When NpRb₂O₂Br₄ (space group C2/m, No. 12) is calculated with r2SCAN+U, the mean atoms-in-molecules (AIM) basin volume for Rb is 29.7 Å3, the mean atoms-in-molecules (AIM) basin volume for Np is 16.7 Å3, the mean atoms-in-molecules (AIM) basin volume for O is 20.3 Å3 and the mean atoms-in-molecules (AIM) basin volume for Br is 41.7 Å3.
We ran r2SCAN+U on the neodymium molybdenum oxide Nd₃MoO₇ (space group P2₁2₁2₁, No. 19) and found that its mean atoms-in-molecules (AIM) basin volume for Nd is 16.5 Å3, its mean atoms-in-molecules (AIM) basin volume for Mo is 9.5 Å3 and its mean atoms-in-molecules (AIM) basin volume for O is 14.1 Å3.
We ran r2SCAN+rVV10 on HgCsAsSe₃ (space group P2₁/c, No. 14) and found that its mean atoms-in-molecules (AIM) basin volume for Cs is 39.2 Å3, its mean atoms-in-molecules (AIM) basin volume for Hg is 26.1 Å3, its mean atoms-in-molecules (AIM) basin volume for As is 21.5 Å3 and its mean atoms-in-molecules (AIM) basin volume for Se is 34.9 Å3.
We ran r2SCAN+rVV10 on C14H9IN2 (space group P-1) and found that its mean atoms-in-molecules (AIM) basin volume for C is 10.6 Å3, its mean atoms-in-molecules (AIM) basin volume for H is 6.2 Å3, its mean atoms-in-molecules (AIM) basin volume for N is 19.6 Å3 and its mean atoms-in-molecules (AIM) basin volume for I is 45.0 Å3.